Calculated properties

LDA gives the (112̄0) surface of trigonal GaAlAs₂ (P3m1, trigonal) (t_film = 12.0 Å) a valence band maximum below the vacuum level of 5.30 eV.
r²SCAN gives monoclinic Al₂PAs (Cm, monoclinic) a computed E_g of 1.74 eV.
PBE+D3(BJ) predicts that a sheet of PbSnO2 (P4/nmm) (5 layers) (remark: doubtful) has a valence band maximum below the vacuum level of 3.37 eV.
r²SCAN gives neutral antisite Pt on the Si sublattice (Pt_Si) (site 4 of 4) in monoclinic ZrPt₃Si₄ (Pm, monoclinic) (32-atom simulation cell, with respect to the elemental phases) a formation energy E_f of -0.11 eV.
r²SCAN+SOC gives rhombohedral HfTi₄N₅ (R3̄m, rhombohedral) a DOS within ~0.4 eV of E_F of 0.399 states/eV per atom.
r²SCAN predicts that the (101̄1) surface of rhombohedral Au₄Cu (R3̄m, rhombohedral) (t_film = 5.0 Å) (remark: doubtful: it includes the strain energy of another functional's geometry) has a surface energy γ of 1.04 J/m^2. In experiments on Cu0.2Au0.8 (alloy), the mean surface energy is 1.14 J/m² (1123 K).
optB86b-vdW gives the (001) surface of Ru2Si (Pnma) (14.8 Å film) an electron work function of 4.82 eV.
SevenNet-0+D3(BJ) (machine-learned potential) gives hexagonal InGaSSe (P6̄m2, hexagonal) a G_Hill of 15.87 GPa, a Young's modulus E in the Hill approximation of 41.28 GPa, a stiffness matrix element C11 of 81.60 GPa, a stiffness matrix element C12 of 31.35 GPa, a stiffness matrix element C13 of 12.23 GPa and a stiffness matrix element C33 of 50.55 GPa.
SevenNet-l3i5 (machine-learned potential) gives orthorhombic Ga₃Al₂P₄As (Imm2, orthorhombic) a bulk modulus of 75 GPa.
GGA-PBEsol predicts that triclinic Cd₁₀Hg₂SeSTe₁₀ (P1, triclinic) has a theoretical density of 6.100 g/cm^3, a mean distance to the closest neighbouring atom of 2.735 Å, a unit cell dimension a of 8.708 Å, a unit-cell parameter b of 9.083 Å, a cell length c of 11.70 Å and an average bond length from Se to its 4 closest atoms of 2.686 Å.
GGA-PBEsol predicts that monoclinic Sc₄AlInN₆ (Cm, monoclinic) has an average volume per atom of 11.0 Å³ per atom.
LDA predicts that monoclinic zinc tin trioxide (C2/m, monoclinic) (remark: doubtful) has an orientationally averaged effective hole mass (harmonic average) of 1.637 m0.
vdW-DF-cx predicts that Al at the Sn position (Al_Sn) (site 1 of 2) in orthorhombic Sn₂GeSiO₈ (Imm2, orthorhombic) (on 1 of 8 sublattice sites) (remark: doubtful: it includes the strain energy of another functional's geometry) has an energy of substitution of -2.64 eV.
LDA gives the (112̄0) surface of trigonal MgZnO₂ (P3m1, trigonal) (t_film = 6.5 Å) a valence band maximum below the vacuum level of 6.21 eV.
r²SCAN gives the (11-20) surface of NiCoO2 (R-3m) (5.6 Å film) a DOS within ~0.2 eV of E_F of 0.609 states/eV per atom.
GGA-PBEsol predicts that monoclinic Ge₃STe₂ (Cm, monoclinic) has a conduction-band effective mass of 0.18 m0.